Computed values

amorphous Ga-Zn oxide (Ga:Zn = 5:1), Ga atom (with a share of the trapped electrons; neighbours O at 1.86, 1.90 and 1.95 Å; nearest metal Ga at 2.46 Å; 1.48 Å from the defect) at an O vacancy with one H 2.1 Å away (charge -1; as H on metal; the missing O was bonded to 3 Ga; the metals nearest to the vacant site are Ga at 1.5 Å, Ga at 1.7 Å, Ga at 2.5 Å, Ga at 3.5 Å and Zn at 3.5 Å) / HSE06 on r2SCAN geometries (remark: such values missed their lab check; a learned potential made the glass; metals trap two of the electrons; the sign means little, as η is near 1) / C_Q(⁷¹Ga) 19.4 MHz / asymmetry parameter η of the electric field gradient tensor 0.90
a-InGaO (In:Ga = 1:5), Ga atom (bonded to 4 O; to 5 O without the defect; 2.24 Å from the defect) at an O vacancy holding one H (charge -1; as H on metal; the missing O was bonded to 3 Ga; nearest metals Ga at 1.9 Å, Ga at 2.1 Å, Ga at 2.2 Å, Ga at 3.2 Å and Ga at 3.3 Å) / DFT-r2SCAN (remark: such values missed their lab check; a learned potential made the glass; metals trap two of the electrons, and in HSE06 such forms are almost never as stable as charge +1) / C_Q(⁷¹Ga) 21.2 MHz / asymmetry parameter η of the electric field gradient tensor 0.20